Relaxed structures from a DFT study of F in place of O at the 180° domain wall on (21-30) in wurtzite ZnO

They can include metastable forms and reference structures, such as a clean host or a free molecule. Learned potentials proposed many of the starting structures, and made any amorphous part.

The defect with the wall at one place (FO107Zn108, charge +1), relaxed in r2SCAN+rVV10:
216
Lattice="10.3901 0 0 0 8.5351 0 -0.0003 3.0373 28.6637" pbc="T T T"
O 2.862 0.243 0.387
O 8.058 0.244 0.389
Zn 4.889 0.252 0.395
Zn 10.085 0.252 0.397
O 5.46 2.061 0.75
O 0.266 2.061 0.75
Zn 2.293 2.05 0.755
Zn 7.487 2.051 0.756
O 2.863 5.736 1.462
Zn 4.889 5.738 1.472
O 8.059 5.737 1.463
Zn 10.084 5.737 1.473
O 0.29 7.561 1.791
Zn 2.262 7.557 1.778
O 5.484 7.562 1.791
Zn 7.456 7.557 1.778
O 2.886 2.685 2.501
Zn 4.857 2.684 2.49
O 8.082 2.685 2.501
Zn 10.052 2.684 2.491
Zn 2.262 4.511 2.844
Zn 7.456 4.511 2.844
O 0.291 4.506 2.857
O 5.485 4.507 2.857
O 2.885 8.173 3.549
Zn 4.855 8.175 3.547
O 8.081 8.174 3.548
Zn 10.05 8.175 3.546
O 0.289 1.464 3.907
Zn 2.259 1.462 3.901
O 5.484 1.465 3.906
Zn 7.454 1.462 3.9
O 2.887 5.12 4.615
Zn 4.856 5.12 4.609
O 8.082 5.12 4.613
Zn 10.052 5.119 4.608
Zn 7.456 6.95 4.94
Zn 2.262 6.95 4.943
O 0.29 6.949 4.953
O 5.485 6.95 4.954
O 2.887 2.073 5.668
Zn 4.858 2.073 5.656
O 8.082 2.074 5.666
Zn 10.053 2.071 5.656
O 0.29 3.898 6.021
Zn 2.261 3.9 6.008
O 5.484 3.9 6.022
Zn 7.455 3.9 6.006
O 2.887 7.56 6.715
Zn 4.858 7.561 6.702
O 8.082 7.56 6.712
Zn 10.053 7.559 6.698
O 0.288 0.85 7.075
Zn 2.26 0.85 7.059
O 5.483 0.852 7.074
Zn 7.454 0.851 7.056
O 2.884 4.51 7.783
Zn 4.856 4.511 7.768
O 8.081 4.511 7.779
Zn 10.052 4.508 7.765
O 0.289 6.339 8.119
Zn 2.259 6.34 8.103
O 5.479 6.342 8.125
Zn 7.448 6.339 8.096
O 2.879 1.456 8.836
Zn 4.849 1.465 8.814
O 8.08 1.458 8.831
Zn 10.05 1.462 8.816
O 0.284 3.288 9.191
Zn 2.255 3.283 9.163
O 5.478 3.289 9.189
Zn 7.446 3.282 9.156
O 2.881 6.952 9.884
Zn 4.854 6.955 9.869
O 8.079 6.956 9.872
Zn 10.046 6.957 9.852
Zn 2.257 8.776 10.235
O 5.474 8.78 10.241
Zn 7.442 8.775 10.22
O 0.282 8.777 10.252
O 2.889 3.895 10.944
Zn 4.864 3.907 10.939
O 8.072 3.899 10.937
Zn 10.039 3.911 10.927
Zn 2.303 5.712 11.243
Zn 7.477 5.723 11.23
O 0.261 5.729 11.27
O 5.457 5.733 11.279
O 2.855 9.392 12
Zn 4.886 9.416 11.971
O 8.046 9.396 11.983
Zn 10.058 9.436 11.96
O 0.259 2.707 12.349
Zn 2.306 2.673 12.322
Zn 7.474 2.673 12.313
O 5.454 2.692 12.359
Zn 0.334 6.503 13.014
O 2.311 6.335 13.138
O 7.56 6.34 13.114
Zn 5.494 6.362 13.117
Zn 2.917 8.147 13.509
O 4.938 8.165 13.5
Zn 8.061 8.169 13.499
O 10.099 8.203 13.53
Zn 0.34 3.151 14.211
O 2.319 3.303 14.207
Zn 5.5 3.287 14.213
O 7.565 3.282 14.194
Zn 2.959 5.118 14.519
O 4.938 5.13 14.537
Zn 7.942 5.12 14.527
F 10.124 5.14 14.544
Zn 5.533 8.785 15.25
Zn 0.352 8.792 15.275
O 2.316 8.784 15.251
O 7.506 8.778 15.255
Zn 2.951 2.078 15.607
O 4.918 2.079 15.608
Zn 8.113 2.067 15.621
O 10.093 2.085 15.642
O 2.335 5.729 16.288
Zn 5.536 5.742 16.325
O 7.531 5.73 16.302
Zn 0.424 5.801 16.501
Zn 2.963 7.573 16.668
O 4.925 7.567 16.661
Zn 8.124 7.569 16.676
O 10.102 7.572 16.664
Zn 0.36 2.681 17.411
O 2.323 2.68 17.361
Zn 5.538 2.679 17.388
O 7.508 2.679 17.371
Zn 2.962 4.502 17.727
O 4.925 4.516 17.711
Zn 8.123 4.503 17.735
O 10.102 4.509 17.714
O 2.308 8.164 18.41
Zn 5.539 8.171 18.442
O 7.511 8.167 18.423
Zn 0.34 8.187 18.46
Zn 2.939 9.992 18.789
O 4.908 9.996 18.775
Zn 8.125 9.997 18.797
O 10.098 10.004 18.784
Zn 0.337 5.115 19.517
O 2.306 5.117 19.46
Zn 5.536 5.122 19.496
O 7.508 5.119 19.475
Zn 2.934 6.946 19.839
O 4.904 6.948 19.826
Zn 8.128 6.947 19.848
O 10.102 6.945 19.825
O 2.305 10.602 20.53
O 7.497 10.603 20.539
Zn 0.335 10.603 20.566
Zn 5.526 10.604 20.554
Zn 2.931 3.898 20.89
O 4.901 3.9 20.878
Zn 8.12 3.896 20.901
O 10.093 3.894 20.887
Zn 0.331 7.554 21.607
O 2.302 7.554 21.581
Zn 5.525 7.557 21.603
O 7.496 7.555 21.589
O 4.898 9.383 21.942
O 10.092 9.379 21.946
Zn 2.927 9.382 21.954
Zn 8.12 9.382 21.959
O 2.3 4.507 22.634
O 7.493 4.508 22.643
Zn 0.33 4.506 22.662
Zn 5.522 4.507 22.654
Zn 2.926 6.335 23.003
O 4.896 6.335 22.993
Zn 8.12 6.334 23.009
O 10.091 6.333 22.995
Zn 0.326 9.99 23.72
O 2.298 9.991 23.701
Zn 5.521 9.992 23.717
O 7.493 9.992 23.706
Zn 2.926 3.285 24.05
O 4.896 3.287 24.045
O 10.091 3.284 24.048
Zn 8.121 3.285 24.055
Zn 0.329 6.944 24.763
O 2.299 6.941 24.751
Zn 5.523 6.945 24.762
O 7.494 6.942 24.756
Zn 2.927 8.767 25.112
O 4.896 8.769 25.109
Zn 8.122 8.767 25.116
O 10.092 8.767 25.111
Zn 0.325 3.894 25.82
O 2.296 3.899 25.8
Zn 5.519 3.895 25.817
O 7.491 3.899 25.804
Zn 2.925 5.722 26.17
O 4.895 5.721 26.159
Zn 8.119 5.722 26.173
O 10.09 5.72 26.16
Zn 0.324 9.383 26.884
O 2.297 9.379 26.867
Zn 5.519 9.384 26.882
O 7.491 9.38 26.87
Zn 2.892 11.203 27.187
O 4.917 11.205 27.197
Zn 8.086 11.203 27.19
O 10.112 11.204 27.198
O 2.32 6.344 27.909
O 7.514 6.344 27.911
Zn 0.292 6.355 27.907
Zn 5.487 6.355 27.906
Zn 2.89 8.153 28.265
O 4.917 8.162 28.271
Zn 8.085 8.153 28.266
O 10.113 8.162 28.272

The defect with the wall at one place (FO107Zn108, charge +1), relaxed in r2SCAN+rVV10:
216
Lattice="10.3901 0 0 0 8.5351 0 -0.0003 3.0373 28.6637" pbc="T T T"
O 2.865 0.245 0.389
O 8.06 0.245 0.391
Zn 4.893 0.251 0.397
Zn 10.088 0.251 0.396
O 0.269 2.06 0.75
Zn 2.297 2.053 0.757
O 5.464 2.06 0.751
Zn 7.492 2.053 0.758
O 2.869 5.739 1.462
Zn 4.894 5.737 1.47
O 8.064 5.739 1.463
Zn 10.089 5.737 1.47
O 0.295 7.561 1.792
Zn 2.268 7.559 1.782
O 5.489 7.561 1.793
Zn 7.462 7.559 1.783
O 2.892 2.687 2.503
Zn 4.863 2.684 2.492
O 8.088 2.687 2.503
Zn 10.059 2.684 2.491
Zn 2.269 4.513 2.844
Zn 7.463 4.514 2.845
O 0.297 4.507 2.855
O 5.492 4.508 2.857
Zn 4.863 8.175 3.55
Zn 10.058 8.175 3.547
O 2.893 8.174 3.553
O 8.088 8.174 3.554
O 0.297 1.464 3.908
Zn 2.268 1.464 3.903
O 5.492 1.466 3.909
Zn 7.462 1.464 3.903
O 2.896 5.123 4.614
Zn 4.865 5.124 4.608
O 8.091 5.123 4.615
Zn 10.061 5.122 4.606
Zn 2.272 6.953 4.949
Zn 7.466 6.952 4.95
O 0.299 6.951 4.956
O 5.494 6.952 4.96
O 2.896 2.074 5.67
Zn 4.868 2.074 5.659
O 8.092 2.075 5.67
Zn 10.063 2.072 5.657
O 0.299 3.9 6.017
Zn 2.271 3.902 6.006
O 5.494 3.902 6.02
Zn 7.464 3.903 6.006
O 2.897 7.562 6.722
Zn 4.869 7.563 6.709
O 8.091 7.562 6.724
Zn 10.063 7.563 6.702
O 0.298 0.853 7.078
Zn 2.271 0.854 7.064
O 5.493 0.855 7.08
Zn 7.464 0.854 7.062
O 2.895 4.514 7.778
Zn 4.865 4.515 7.764
O 8.09 4.515 7.779
Zn 10.06 4.511 7.758
O 0.299 6.339 8.122
Zn 2.272 6.342 8.113
O 5.491 6.343 8.133
Zn 7.462 6.342 8.113
O 2.89 1.464 8.842
Zn 4.862 1.466 8.824
O 8.088 1.463 8.839
Zn 10.06 1.464 8.821
O 0.293 3.294 9.184
Zn 2.264 3.293 9.162
O 5.487 3.296 9.186
Zn 7.454 3.29 9.157
Zn 10.059 6.96 9.849
O 2.882 6.949 9.894
O 8.089 6.948 9.896
Zn 4.853 6.957 9.87
Zn 2.262 8.777 10.228
O 5.48 8.779 10.249
Zn 7.448 8.774 10.218
O 0.289 8.779 10.252
O 2.889 3.913 10.939
Zn 4.861 3.906 10.931
O 8.078 3.908 10.939
Zn 10.045 3.91 10.916
O 0.288 5.732 11.297
Zn 2.268 5.733 11.295
O 5.479 5.737 11.301
Zn 7.438 5.725 11.265
O 2.876 9.388 12.014
Zn 4.851 9.392 11.999
O 8.088 9.378 11.997
Zn 10.059 9.414 11.99
O 0.265 2.705 12.334
Zn 2.308 2.685 12.307
O 5.458 2.68 12.335
Zn 7.479 2.665 12.294
Zn 10.017 6.485 12.913
Zn 4.875 6.381 13.026
O 2.854 6.346 13.062
O 8.068 6.345 13.056
O 0.258 8.2 13.43
Zn 2.3 8.165 13.408
O 5.457 8.18 13.414
Zn 7.471 8.187 13.391
Zn 0.33 3.162 14.195
O 2.318 3.298 14.197
Zn 5.489 3.274 14.187
O 7.559 3.285 14.172
O 4.989 5.116 14.546
Zn 7.83 5.132 14.515
Zn 2.945 5.09 14.561
F 10.179 5.124 14.559
Zn 0.308 8.796 15.303
O 2.324 8.788 15.268
Zn 5.5 8.786 15.283
O 7.53 8.779 15.257
Zn 2.942 2.07 15.6
O 4.912 2.079 15.599
Zn 8.105 2.069 15.602
O 10.086 2.091 15.627
O 2.326 5.725 16.294
Zn 5.521 5.739 16.333
O 7.516 5.731 16.298
Zn 0.405 5.787 16.477
Zn 2.946 7.573 16.664
O 4.911 7.562 16.666
Zn 8.114 7.57 16.667
O 10.092 7.561 16.664
Zn 0.352 2.682 17.402
O 2.315 2.68 17.357
Zn 5.532 2.681 17.382
O 7.501 2.679 17.358
Zn 2.95 4.497 17.737
O 4.913 4.512 17.717
Zn 8.117 4.501 17.727
O 10.094 4.507 17.712
O 2.299 8.159 18.413
Zn 5.532 8.17 18.448
O 7.502 8.163 18.42
Zn 0.333 8.182 18.459
Zn 2.929 9.989 18.783
O 4.899 9.996 18.767
Zn 8.116 9.996 18.785
O 10.09 10.001 18.774
Zn 0.326 5.113 19.513
O 2.295 5.116 19.465
Zn 5.529 5.12 19.498
O 7.501 5.117 19.469
Zn 2.925 6.944 19.841
O 4.896 6.945 19.827
Zn 8.119 6.945 19.845
O 10.092 6.942 19.824
O 2.296 10.6 20.525
Zn 5.518 10.603 20.548
O 7.489 10.601 20.53
Zn 0.326 10.6 20.557
Zn 2.922 3.894 20.892
O 4.892 3.897 20.878
Zn 8.112 3.893 20.896
O 10.084 3.891 20.884
Zn 0.323 7.552 21.605
O 2.293 7.553 21.583
Zn 5.517 7.555 21.604
O 7.489 7.553 21.587
O 4.89 9.383 21.938
O 10.084 9.378 21.94
Zn 2.919 9.381 21.951
Zn 8.112 9.382 21.953
O 2.292 4.505 22.635
O 7.486 4.505 22.64
Zn 0.322 4.503 22.658
Zn 5.515 4.505 22.654
Zn 2.918 6.332 23.004
O 4.889 6.332 22.993
Zn 8.113 6.332 23.006
O 10.084 6.33 22.993
Zn 0.319 9.989 23.715
O 2.292 9.99 23.699
Zn 5.514 9.991 23.713
O 7.487 9.99 23.702
O 4.889 3.285 24.045
O 10.084 3.283 24.047
Zn 2.92 3.284 24.051
Zn 8.114 3.284 24.053
Zn 0.323 6.942 24.761
O 2.293 6.941 24.752
Zn 5.518 6.943 24.761
O 7.488 6.941 24.755
Zn 2.922 8.767 25.11
O 4.891 8.768 25.107
Zn 8.117 8.767 25.113
O 10.086 8.767 25.108
Zn 0.321 3.892 25.817
O 2.292 3.898 25.802
Zn 5.515 3.893 25.816
O 7.487 3.899 25.804
Zn 2.921 5.722 26.17
O 4.891 5.72 26.159
Zn 8.116 5.722 26.172
O 10.087 5.719 26.159
Zn 0.322 9.382 26.88
O 2.295 9.38 26.866
Zn 5.516 9.382 26.879
O 7.489 9.38 26.868
Zn 2.89 11.204 27.19
O 4.915 11.203 27.198
Zn 8.084 11.204 27.191
O 10.11 11.202 27.198
O 2.319 6.346 27.91
O 7.515 6.346 27.912
Zn 0.292 6.353 27.906
Zn 5.487 6.353 27.906
Zn 2.891 8.156 28.264
O 4.918 8.161 28.27
Zn 8.085 8.156 28.265
O 10.113 8.161 28.27

The defect with the wall at one place (FO107Zn108, charge +1), relaxed in r2SCAN+rVV10:
216
Lattice="10.3901 0 0 0 8.5351 0 -0.0003 3.0373 28.6637" pbc="T T T"
O 2.867 0.245 0.392
O 8.062 0.245 0.394
Zn 4.894 0.251 0.399
Zn 10.089 0.251 0.399
O 0.271 2.06 0.751
Zn 2.298 2.053 0.757
O 5.465 2.061 0.752
Zn 7.493 2.053 0.758
O 2.871 5.739 1.465
Zn 4.896 5.737 1.473
O 8.066 5.738 1.466
Zn 10.091 5.737 1.473
O 0.296 7.561 1.794
Zn 2.27 7.559 1.784
O 5.491 7.561 1.795
Zn 7.464 7.559 1.786
O 2.895 2.687 2.502
Zn 4.865 2.685 2.493
O 8.089 2.687 2.504
Zn 10.06 2.684 2.492
Zn 2.271 4.513 2.847
Zn 7.466 4.513 2.849
O 0.299 4.507 2.857
O 5.494 4.508 2.859
O 2.896 8.174 3.555
Zn 4.865 8.175 3.552
O 8.09 8.174 3.557
Zn 10.06 8.174 3.551
O 0.299 1.464 3.907
Zn 2.27 1.464 3.902
O 5.494 1.466 3.909
Zn 7.465 1.464 3.905
O 2.899 5.122 4.617
Zn 4.868 5.122 4.611
O 8.093 5.122 4.619
Zn 10.063 5.121 4.609
O 0.302 6.95 4.96
Zn 2.275 6.952 4.951
O 5.497 6.951 4.962
Zn 7.469 6.951 4.953
O 2.9 2.075 5.669
Zn 4.871 2.075 5.658
O 8.094 2.075 5.672
Zn 10.066 2.072 5.656
O 0.303 3.9 6.02
Zn 2.274 3.903 6.01
O 5.497 3.902 6.024
Zn 7.468 3.903 6.013
O 2.9 7.56 6.724
Zn 4.872 7.561 6.711
O 8.095 7.559 6.728
Zn 10.066 7.56 6.706
O 0.302 0.851 7.074
Zn 2.274 0.853 7.059
O 5.497 0.854 7.076
Zn 7.467 0.853 7.062
O 2.898 4.514 7.783
Zn 4.87 4.514 7.768
O 8.093 4.514 7.787
Zn 10.063 4.511 7.761
O 0.302 6.338 8.129
Zn 2.275 6.341 8.116
O 5.494 6.343 8.136
Zn 7.465 6.342 8.121
O 2.895 1.465 8.835
Zn 4.867 1.465 8.819
O 8.091 1.463 8.838
Zn 10.062 1.463 8.814
O 0.298 3.291 9.185
Zn 2.27 3.292 9.169
O 5.491 3.293 9.191
Zn 7.46 3.289 9.17
O 8.091 6.949 9.905
O 2.887 6.951 9.899
Zn 4.86 6.958 9.875
Zn 10.061 6.955 9.859
O 0.293 8.779 10.244
Zn 2.266 8.782 10.22
O 5.489 8.783 10.246
Zn 7.457 8.78 10.225
O 2.889 3.904 10.947
Zn 4.859 3.906 10.928
Zn 10.041 3.91 10.908
O 8.077 3.9 10.952
O 0.291 5.728 11.306
Zn 2.267 5.725 11.282
O 5.473 5.735 11.304
Zn 7.436 5.721 11.274
O 2.883 9.396 11.999
Zn 4.856 9.392 11.99
O 8.09 9.395 12.004
Zn 10.06 9.405 11.977
O 0.303 2.706 12.339
Zn 2.281 2.69 12.345
Zn 7.443 2.68 12.346
O 5.476 2.687 12.359
Zn 9.989 6.464 12.935
Zn 4.868 6.365 13.048
O 2.868 6.342 13.07
O 8.064 6.332 13.07
O 0.266 8.189 13.408
Zn 2.301 8.179 13.384
O 5.451 8.178 13.402
Zn 7.47 8.176 13.378
Zn 10.051 3.185 14.056
O 2.83 3.297 14.123
Zn 4.899 3.289 14.102
O 8.066 3.312 14.107
F 0.207 5.138 14.47
Zn 2.551 5.133 14.513
O 5.399 5.128 14.478
Zn 7.443 5.109 14.455
O 7.53 8.778 15.245
Zn 0.308 8.801 15.277
O 2.327 8.766 15.255
Zn 5.499 8.786 15.269
Zn 2.904 2.035 15.639
O 4.927 2.063 15.62
Zn 8.073 2.051 15.638
O 10.121 2.081 15.627
O 2.321 5.727 16.313
O 7.531 5.727 16.307
Zn 5.514 5.741 16.359
Zn 0.377 5.798 16.509
Zn 8.112 7.555 16.65
Zn 2.949 7.576 16.668
O 4.909 7.561 16.661
O 10.095 7.574 16.654
Zn 0.343 2.68 17.389
O 2.309 2.68 17.369
Zn 5.527 2.681 17.379
O 7.498 2.684 17.37
Zn 2.947 4.492 17.748
O 4.905 4.511 17.722
Zn 8.115 4.511 17.723
O 10.094 4.502 17.724
O 2.297 8.161 18.412
Zn 5.537 8.174 18.442
O 7.506 8.166 18.409
Zn 0.328 8.19 18.455
Zn 2.932 9.987 18.795
O 4.9 9.996 18.773
Zn 8.118 9.994 18.792
O 10.091 10.006 18.777
Zn 0.325 5.114 19.524
O 2.294 5.119 19.471
Zn 5.532 5.122 19.503
O 7.501 5.117 19.474
Zn 2.927 6.947 19.842
O 4.897 6.949 19.822
Zn 8.117 6.949 19.838
O 10.092 6.946 19.82
O 2.296 10.603 20.532
O 7.49 10.602 20.535
Zn 0.325 10.602 20.559
Zn 5.518 10.604 20.552
Zn 2.922 3.897 20.898
O 4.892 3.898 20.881
Zn 8.111 3.895 20.899
O 10.084 3.892 20.892
Zn 0.322 7.555 21.603
O 2.293 7.555 21.583
Zn 5.518 7.557 21.601
O 7.49 7.555 21.583
O 4.89 9.383 21.941
O 10.085 9.38 21.943
Zn 2.919 9.383 21.956
Zn 8.113 9.382 21.957
O 2.292 4.508 22.64
O 7.486 4.507 22.643
Zn 0.322 4.506 22.665
Zn 5.515 4.507 22.657
Zn 2.919 6.336 23.005
O 4.89 6.335 22.992
Zn 8.113 6.335 23.005
O 10.085 6.334 22.993
Zn 0.319 9.99 23.717
O 2.292 9.992 23.703
Zn 5.515 9.991 23.716
O 7.487 9.991 23.705
O 4.89 3.286 24.048
Zn 2.921 3.285 24.055
Zn 8.114 3.285 24.056
O 10.085 3.284 24.051
Zn 0.323 6.944 24.762
O 2.294 6.942 24.753
Zn 5.518 6.944 24.761
O 7.489 6.942 24.754
Zn 2.923 8.768 25.114
O 4.892 8.769 25.11
Zn 8.117 8.767 25.115
O 10.087 8.768 25.111
Zn 0.322 3.894 25.821
O 2.293 3.9 25.806
Zn 5.516 3.894 25.819
O 7.488 3.899 25.807
Zn 2.922 5.723 26.171
O 4.893 5.721 26.16
Zn 8.117 5.723 26.172
O 10.088 5.72 26.16
Zn 0.323 9.383 26.883
O 2.296 9.381 26.87
Zn 5.517 9.383 26.882
O 7.49 9.381 26.871
Zn 2.891 11.205 27.192
O 4.916 11.204 27.2
Zn 8.085 11.205 27.194
O 10.111 11.203 27.201
O 2.32 6.346 27.911
O 7.516 6.346 27.913
Zn 0.293 6.354 27.907
Zn 5.488 6.354 27.907
Zn 2.892 8.156 28.267
O 4.92 8.162 28.273
Zn 8.086 8.156 28.268
O 10.114 8.161 28.273

The defect with the wall at one place (FO107Zn108, charge +1), relaxed in r2SCAN+rVV10:
216
Lattice="10.3901 0 0 0 8.5351 0 -0.0003 3.0373 28.6637" pbc="T T T"
O 2.867 0.245 0.391
O 8.062 0.245 0.392
Zn 4.895 0.251 0.397
Zn 10.09 0.251 0.398
O 0.271 2.06 0.752
Zn 2.298 2.053 0.758
O 5.466 2.061 0.752
Zn 7.493 2.053 0.759
O 2.87 5.738 1.466
Zn 4.896 5.737 1.474
O 8.065 5.738 1.467
Zn 10.091 5.737 1.474
O 0.296 7.561 1.794
Zn 2.269 7.559 1.783
O 5.491 7.561 1.794
Zn 7.464 7.559 1.784
O 2.894 2.687 2.504
Zn 4.865 2.684 2.493
O 8.089 2.686 2.505
Zn 10.059 2.683 2.493
Zn 2.27 4.513 2.848
Zn 7.465 4.513 2.849
O 0.298 4.506 2.859
O 5.493 4.507 2.86
Zn 10.058 8.174 3.55
O 2.894 8.174 3.554
Zn 4.864 8.175 3.55
O 8.089 8.174 3.556
O 0.297 1.464 3.909
Zn 2.268 1.463 3.904
O 5.493 1.465 3.91
Zn 7.463 1.464 3.906
O 2.896 5.122 4.618
Zn 4.866 5.122 4.612
O 8.091 5.122 4.62
Zn 10.061 5.12 4.611
Zn 2.272 6.952 4.949
O 0.3 6.95 4.958
O 5.495 6.951 4.96
Zn 7.467 6.952 4.951
O 2.897 2.075 5.67
Zn 4.868 2.074 5.659
O 8.092 2.075 5.673
Zn 10.063 2.072 5.658
O 0.3 3.899 6.023
Zn 2.271 3.902 6.011
O 5.494 3.901 6.025
Zn 7.465 3.902 6.013
O 2.897 7.562 6.722
Zn 4.869 7.562 6.707
O 8.092 7.561 6.725
Zn 10.063 7.561 6.704
O 0.299 0.851 7.078
Zn 2.271 0.853 7.062
O 5.494 0.854 7.078
Zn 7.465 0.853 7.065
O 2.895 4.513 7.785
Zn 4.866 4.513 7.769
O 8.089 4.513 7.788
Zn 10.06 4.509 7.765
O 0.298 6.338 8.126
Zn 2.271 6.341 8.111
O 5.491 6.342 8.13
Zn 7.462 6.343 8.116
O 2.892 1.464 8.838
Zn 4.864 1.466 8.821
O 8.087 1.463 8.842
Zn 10.057 1.464 8.818
O 0.293 3.291 9.192
Zn 2.265 3.291 9.171
O 5.486 3.294 9.193
Zn 7.456 3.29 9.172
O 2.883 6.953 9.893
Zn 4.854 6.959 9.866
O 8.087 6.951 9.898
Zn 10.056 6.956 9.854
O 0.289 8.779 10.249
Zn 2.263 8.783 10.227
O 5.484 8.782 10.248
Zn 7.454 8.78 10.232
Zn 4.852 3.904 10.933
Zn 10.04 3.906 10.921
O 2.88 3.904 10.952
O 8.074 3.902 10.955
O 0.287 5.73 11.301
Zn 2.263 5.729 11.276
O 5.47 5.737 11.294
Zn 7.434 5.727 11.267
O 2.871 9.393 12.007
Zn 4.843 9.396 11.985
O 8.084 9.389 12.011
Zn 10.051 9.409 11.977
Zn 2.262 2.688 12.343
Zn 7.432 2.676 12.333
O 0.285 2.707 12.362
O 5.468 2.686 12.359
Zn 9.985 6.46 12.929
Zn 4.864 6.367 13.032
O 2.866 6.349 13.057
O 8.06 6.34 13.061
O 0.284 8.186 13.423
Zn 2.262 8.184 13.415
O 5.472 8.183 13.413
Zn 7.438 8.186 13.418
Zn 9.99 3.162 14.098
O 2.87 3.289 14.127
Zn 4.87 3.272 14.124
O 8.059 3.305 14.119
Zn 7.429 5.119 14.433
F 0.2 5.136 14.455
Zn 2.569 5.138 14.495
O 5.388 5.13 14.463
O 2.855 8.781 15.169
Zn 4.89 8.803 15.165
O 8.065 8.797 15.159
Zn 10.087 8.819 15.172
O 0.274 2.1 15.534
Zn 2.311 2.059 15.537
O 5.451 2.078 15.535
Zn 7.473 2.063 15.53
O 2.322 5.718 16.296
Zn 5.509 5.745 16.341
O 7.529 5.725 16.29
Zn 0.374 5.79 16.48
Zn 8.083 7.539 16.675
Zn 2.915 7.552 16.701
O 4.927 7.552 16.674
O 10.124 7.563 16.667
Zn 0.314 2.683 17.423
O 2.333 2.68 17.385
Zn 5.501 2.687 17.415
O 7.526 2.684 17.378
Zn 2.948 4.488 17.74
O 4.908 4.516 17.714
Zn 8.114 4.506 17.708
O 10.096 4.506 17.714
Zn 0.327 8.184 18.448
O 2.297 8.161 18.422
Zn 5.536 8.171 18.435
O 7.506 8.166 18.413
Zn 2.933 9.988 18.793
O 4.901 9.991 18.781
Zn 8.117 9.997 18.785
O 10.091 9.998 18.785
Zn 0.329 5.118 19.516
O 2.298 5.122 19.465
Zn 5.537 5.126 19.498
O 7.506 5.119 19.464
O 4.901 6.949 19.826
Zn 8.122 6.946 19.843
O 10.095 6.946 19.824
Zn 2.933 6.944 19.851
O 2.3 10.602 20.535
O 7.494 10.6 20.535
Zn 0.331 10.601 20.565
Zn 5.525 10.604 20.559
Zn 2.925 3.897 20.892
O 4.896 3.9 20.875
Zn 8.115 3.896 20.891
O 10.088 3.893 20.884
Zn 0.325 7.554 21.605
O 2.296 7.556 21.588
Zn 5.522 7.557 21.604
O 7.493 7.555 21.585
O 4.894 9.383 21.945
O 10.088 9.379 21.946
Zn 2.923 9.383 21.959
Zn 8.116 9.383 21.958
O 2.296 4.507 22.636
O 7.49 4.506 22.637
Zn 0.325 4.505 22.659
Zn 5.519 4.506 22.652
Zn 2.922 6.334 23.007
O 4.893 6.334 22.993
Zn 8.116 6.334 23.006
O 10.088 6.332 22.994
Zn 0.323 9.99 23.72
O 2.295 9.992 23.706
Zn 5.518 9.991 23.719
O 7.49 9.992 23.706
O 4.893 3.287 24.045
O 10.087 3.285 24.048
Zn 2.923 3.287 24.052
Zn 8.117 3.286 24.052
Zn 0.326 6.943 24.762
O 2.296 6.942 24.755
Zn 5.521 6.944 24.762
O 7.492 6.942 24.755
Zn 2.925 8.767 25.116
O 4.894 8.768 25.111
Zn 8.12 8.767 25.116
O 10.089 8.767 25.112
Zn 0.324 3.894 25.819
O 2.295 3.9 25.804
Zn 5.519 3.894 25.817
O 7.49 3.9 25.804
Zn 2.924 5.723 26.173
O 4.894 5.721 26.16
Zn 8.118 5.723 26.173
O 10.089 5.72 26.161
Zn 0.324 9.382 26.884
O 2.297 9.381 26.871
Zn 5.519 9.383 26.883
O 7.492 9.381 26.872
Zn 2.892 11.205 27.191
O 4.917 11.204 27.198
Zn 8.086 11.205 27.192
O 10.112 11.203 27.199
O 2.321 6.346 27.913
O 7.517 6.346 27.913
Zn 0.294 6.354 27.907
Zn 5.489 6.354 27.907
Zn 2.893 8.156 28.268
O 4.92 8.161 28.274
Zn 8.087 8.156 28.269
O 10.115 8.161 28.274
